LDA gives Zn4SnSe4Te (space group R3m, no. 160) a density of states within about 0.2 eV of the Fermi level of 0.126 states/eV per atom.

LDA predicts that MAX-phase GaMo2C (+1.5% [11-20] uniaxial strain) has a density of states within about 0.2 eV of the Fermi level of 0.583 states/eV per atom.

v2-sregTM gives In5FeYb (space group P4/mmm, no. 123) (remark: not the ground state; 4f moments left out) a density of states within about 0.2 eV of the Fermi level of 0.535 states/eV per atom, a spin polarisation near the Fermi level of -30.27 % and a largest spin moment on one atom of 2.115 μB.

MS-PBEl predicts that Pd4MnZr3 (space group P4/mmm, no. 123) has a density of states within about 0.2 eV of the Fermi level of 0.572 states/eV per atom.

r2SCAN+rVV10 gives CaGe2P2 (space group R-3m, no. 166) a density of states within about 0.2 eV of the Fermi level of 0.062 states/eV per atom.

LDA gives In2GeTe4 (space group I-4m2, no. 119) a density of states within about 0.2 eV of the Fermi level of 0.630 states/eV per atom.

LDA+SOC predicts that Cu6WTi2 (space group P6/mmm, no. 191) has a density of states within about 0.2 eV of the Fermi level of 0.372 states/eV per atom.

PBEsol predicts that CoZr6Se2 (space group P-62m, no. 189) (remark: doubtful: the k-mesh, or the interpolation on it, may be too coarse) has a density of states within about 0.2 eV of the Fermi level of 0.628 states/eV per atom.

r2SCAN gives Zr2BC (space group Cmcm, no. 63) a density of states within about 0.2 eV of the Fermi level of 0.331 states/eV per atom, a shear modulus (Hill average) of 143.6 GPa, a Young's modulus (Hill average) of 347.6 GPa, a Poisson's ratio (Hill average) of 0.210, a longitudinal speed of sound in a polycrystal of 7.877 km/s and a transverse speed of sound in a polycrystal of 4.770 km/s.

MS-B86bl predicts that Co2W2NbTa3 (space group Pmm2, no. 25) (cell parameters taken from Ta3NbW2Ru2) has a density of states within about 0.2 eV of the Fermi level of 0.727 states/eV per atom, a spin polarisation near the Fermi level of 45.46 % and a largest spin moment on one atom of 1.526 μB.

r2SCAN+rVV10 predicts that Ga2NiLu (space group Cmcm, no. 63) (remark: doubtful: the average over energy may be far from the value at the Fermi level itself, and can even change the other way) has a density of states within about 0.2 eV of the Fermi level of 0.348 states/eV per atom.

r2SCAN gives TiIrCuIn (space group F-43m) a density of states within about 0.2 eV of the Fermi level of 0.792 states/eV per atom and a mean Fermi velocity of 3.122 10⁵ m/s.

HSE06+D3(BJ) gives AuGaSeTe (space group R3m) (on the lattice of TlGaSeTe) a density of states within about 0.2 eV of the Fermi level of 0.357 states/eV per atom.

vdW-DF-cx predicts that AgCrZr2 (space group P4/mmm, no. 123) (under biaxial strain of -2% in the (001) plane) has a density of states within about 0.2 eV of the Fermi level of 1.015 states/eV per atom and a mean Fermi velocity of 3.025 10⁵ m/s.

WC gives Zn6CuRuSr2 (space group C2/m, no. 12) a density of states within about 0.2 eV of the Fermi level of 0.457 states/eV per atom.

AM05 gives ZrTe (space group P-6m2) (+3% uniaxial strain along [1-100]) (remark: doubtful: the average over energy may be far from the value at the Fermi level itself, and can even change the other way) a density of states within about 0.2 eV of the Fermi level of 0.171 states/eV per atom.

r2SCAN predicts that C15 Ir2Sc has a density of states within about 0.2 eV of the Fermi level of 0.692 states/eV per atom, a shear modulus (Hill average) of 106.3 GPa, a Young's modulus (Hill average) of 277.5 GPa, an elastic constant C11 of 340.9 GPa, an elastic constant C12 of 184.8 GPa and an elastic constant C44 of 130.8 GPa.

rev-vdW-DF2 gives PtTiTe4 (space group P2/m, no. 10) (pressurized to 4 GPa) a density of states within about 0.2 eV of the Fermi level of 0.642 states/eV per atom.

MS2 predicts that TaHf3P4 (space group P3m1, no. 156) has a density of states within about 0.2 eV of the Fermi level of 0.310 states/eV per atom.

r2SCAN gives CuPdZr2 (space group P4/mmm, no. 123) a density of states within about 0.2 eV of the Fermi level of 1.036 states/eV per atom and a mean Fermi velocity of 3.279 10⁵ m/s.

mBEEF gives L10 RhTi (strained +1.5% in shear between [100] and [001]) a density of states within about 0.2 eV of the Fermi level of 1.084 states/eV per atom, a mean Fermi velocity of 3.713 10⁵ m/s, an energy relative to the unstrained cell of 0.435 meV/atom and a shear stress of 0.716 GPa.

r2SCAN+rVV10 predicts that Sn2VSe6 (space group P-31m, no. 162) (remark: not the ground state; doubtful) has a density of states within about 0.2 eV of the Fermi level of 0.404 states/eV per atom.

PBEsol gives Ni2Pt2CoFe (space group P-6m2, no. 187) (pressurized to 4 GPa) a density of states within about 0.2 eV of the Fermi level of 0.839 states/eV per atom, a spin polarisation near the Fermi level of -64.62 % and a largest spin moment on one atom of 2.850 μB.

AM05 predicts that cubic Pt3Zr has a density of states within about 0.2 eV of the Fermi level of 0.173 states/eV per atom.

PBEsol gives LaCe2SnO (space group P4/mmm) a density of states within about 0.2 eV of the Fermi level of 2.142 states/eV per atom, a spin polarisation near the Fermi level of 34.53 %, a largest spin moment on one atom of 0.629 μB, a shear modulus (Hill average) of 45.79 GPa, a Young's modulus (Hill average) of 115.6 GPa and an elastic constant C11 of 158.3 GPa.

LDA predicts that W3CAs (space group Cmcm, no. 63) has a density of states within about 0.2 eV of the Fermi level of 0.645 states/eV per atom.

r2SCAN gives CoTiGe (space group P-62m, no. 189) a density of states within about 0.2 eV of the Fermi level of 0.604 states/eV per atom, a spin polarisation near the Fermi level of 17.60 % and a largest spin moment on one atom of 0.552 μB.

LDA gives GaTi2C MAX phase (space group P6_3/mmc, no. 194) a density of states within about 0.2 eV of the Fermi level of 0.355 states/eV per atom.

MVS gives GaNbHfC (space group Pm, no. 6) a density of states within about 0.2 eV of the Fermi level of 0.376 states/eV per atom.

PBEsol predicts that Ag7Ir (space group Fm-3m, no. 225) (cell parameters taken from IrPd7) has a density of states within about 0.2 eV of the Fermi level of 0.398 states/eV per atom, a shear modulus (Hill average) of 62.73 GPa, a Young's modulus (Hill average) of 174.2 GPa, an elastic constant C11 of 299.0 GPa, an elastic constant C12 of 239.6 GPa and an elastic constant C44 of 102.9 GPa.

HSE06 predicts that Y2CoPdC (space group P4/mmm) has a density of states within about 0.2 eV of the Fermi level of 0.338 states/eV per atom.

LDA gives a sheet of MoRe2S6 a density of states within about 0.2 eV of the Fermi level of 0.837 states/eV per atom.